According to rev-vdW-DF2//r2SCAN+rVV10, the etch step (*Si)2(*SiH)SiH + HCl(g) → (*Si)2SiHCl + *SiH2 (HCl breaking the Si-Si dimer bond; doped with As; As in place of a subsurface Si, two bonds from the site) on Si(100)-(2×1), with one H on each dimer atom (1.18 nm² cell) (remark: not checked against measurements; a state is metallic, and so sensitive to the k-mesh; for very heavy doping, and the dopant's effect is uncertain by about 0.1 eV) has a reaction energy (from the separated reactants to the product) of -0.79 eV. At the RPBE-D3//r2SCAN+rVV10 level, CO adsorbed on α-quartz SiO2(0001) with 9.7 geminal silanols per nm² (coverage 0.70 per nm², intact) (remark: the same calculation in r2SCAN+rVV10 missed its lab check) shows an adsorption energy (negative if bound) of -0.14 eV. According to HSE06 (relaxed in HSE06), one N atom replacing one O atom in a-InGaZnO4 cooled at a rate of 270 K ps⁻¹ (O site originally coordinated by two Zn at 1.87 and 1.98 Å and two In at 2.08 and 2.22 Å) (remark: a learned potential made the glass; not checked against measurements, and a related check on crystals missed; one site in one model) has a transition level below conduction band (0/-1) of 1.02 eV and a transition level above valence band (0/-1) of 1.38 eV. At the r2SCAN meta-GGA level, the C49 ZrSi2(001) / 7 atomic planes of N-terminated rock-salt TiN(111) / C49 ZrSi2(001) junction (lowest layer named first, shared in-plane supercell holding 4:15:4 surface cells, peak strain 3.8%, angle between close-packed rows across the lower interface 5°, across the upper 5°) (remark: an idealized interface; a lower structure may exist) shows an interlayer spacing (between the TiN and the upper ZrSi2) of 1.34 Å, a shortest N-Si distance (between the TiN and the upper ZrSi2) of 1.78 Å, a shortest N-Zr distance (between the TiN and the upper ZrSi2) of 2.15 Å, a shortest Ti-Si distance (between the TiN and the upper ZrSi2) of 2.69 Å and a shortest Ti-Zr distance (between the TiN and the upper ZrSi2) of 3.02 Å. Measurements on Ni2Si (Pnma) find a work function of 4.94 eV. At the optB88-vdW//rev-vdW-DF2 level, a (001)-oriented surface of dinickel silicide (Pnma) (outer planes as cut: Ni/Si/Ni/Ni at depths of 0.0/0.6/1.0/1.9 Å, axes: 5.0 × 3.7 × 7.0 Å) (remark: not checked against measurements) shows a work function of 4.94 eV. According to DFT (PBEsol), Ni_2 on tetragonal W2N (β-Mo2N type), clean (001) surface (remark: the surface is metastable, as it has a lower form; the same calculation in r2SCAN+rVV10 missed its lab check; reactions weren't searched for, so a lower one may exist) has an energy of a form that breaks surface bonds, relative to the lowest intact form of -1.37 eV. According to r2SCAN+rVV10, (cyclopentadienyl)tris(dimethylamido)hafnium adsorbed on a full inhibitor layer of methanesulfonic acid (bound by MeSO3H + OH* → CH3SO3* + H2O; 4.2 per nm²) on a-HfO2 with a surface OH coverage of 6.7 per nm² (1.19 nm² surface unit cell) (remark: not checked against measurements; one patch of a glass that a learned potential made) has a molecular adsorption energy (negative if bound) of -0.77 eV. According to a mean-field microkinetic model on rev-vdW-DF2 (worse than guessing on published processes), thermal ALD of RuSi on Ru/Si-terminated CsCl-type RuSi(110) from Ru(chd)(CO)3, then SiH3N(CH3)2 (doses: 10 Pa for 2 s then 100 Pa for 10 s, with 5 s purges, chd: 1,3-cyclohexadiene) (remark: this model missed its lab check; growth from the precursor alone may be false; the model has no sink for the precursor's carbon, so any that stays limits growth; unlimited, CVD-like growth from an endless supply of gas, off the film's composition, with solid C favoured) has a net Ru growth per cycle (400 °C) of 0.29 atoms/nm² and a net Si growth per cycle (400 °C) of 0.44 atoms/nm². At the ωB97M-V//ωB97X-D3(BJ) level, the dissociative attachment process e + AsS2 → S + AsS⁻ in the gas phase (remark: not checked against measurements) shows a thermochemical threshold energy at 0 K of 0.90 eV. At the RPBE ΔSCF on r2SCAN+rVV10 geometries level, a C atom (bonded to 2 H and 2 C; one of 2 alike) of intact adsorbed Ru(EtCp)2 on Ru(0001), with a quarter layer of O in hcp hollows (2×2) (coverage 0.99 per nm²) (remark: its lab check passed, but had no case like this) shows a core-level C 1s binding energy (from the Fermi level, calibrated to one measured line) of 284.95 eV. According to r2SCAN+rVV10, an Al adatom on Ir(111) (remark: this method missed its lab check on barriers) has a hopping diffusion barrier in the easiest direction of 0.267 eV. At the rev-vdW-DF2 level, SiHI adsorbed on the Ni/Si-terminated NiSi(111) surface shows a net Bader charge on the adsorbate of -0.07 e, a work function change on adsorption (one adsorbate per 1.16 nm²) of 0.04 eV and a highest harmonic wavenumber of the adsorbate of 2100 cm-1. At the HSE06 (relaxed in HSE06) level, interstitial H in a non-crystalline In-Ga-Zn mixed oxide (In:Ga:Zn = 2:3:1 by moles of metal) (174-atom model no. 2, E_F = E_CBM, chemical potential from ½H2) (remark: a learned potential made the glass; not checked against measurements) shows a formation energy at the most stable site (charge +1) of -1.33 eV and a formation energy at the most stable site (charge -1, counting only the hydride at -1) of 0.34 eV. According to LAK + defect scattering theory, off-center Mo on the Co site in cobalt disilicide (Fm-3m) (remark: not checked against measurements) has a residual resistivity in the dilute limit of 22.0 μΩ cm per at.%. According to r2SCAN meta-GGA, interstitial Ga diffusion in magnesium oxide (path: the lowest for long-range travel, charge +1) (remark: not checked against measurements) has a migration barrier of 1.35 eV. According to ωB97M-V//ωB97X-D3(BJ), the reactant complex (RC) for Si(CH3)3(OCH3) + Si(NH2)(OSiH3)3 → Si(CH3)3(NH2) + Si(OCH3)(OSiH3)3 in the gas phase (singlet; second reactant: a molecular model of an amino group on oxide; surface modeled: silicon oxynitride) (remark: not checked against measurements) has an enthalpy at 298 K relative to the separated reactants of -30.7 kJ/mol.